Calculated properties

We ran ωB97M-V/SMD//B3LYP-D4 with no outer waters on aqueous [Co(NO3)2(H2O)4]⁺ (octahedral, singlet, ligand bound by 2 O; ligand, in any protonation state: nitrate) and found that its intrinsic atomic orbital charge on Co is 1.49 e, its mean intrinsic atomic orbital charge per NO3 ligand is -0.65 e, its mean intrinsic atomic orbital charge per water ligand is 0.20 e and its intrinsic atomic orbital charge on the most positive H is 0.456 e.